Computed values

With DFT-PBEsol, we obtain for Mg3CdO4 (space group Imm2, #44) (remark: without LO-TO splitting) a highest optical phonon frequency at Γ of 587 cm^-1.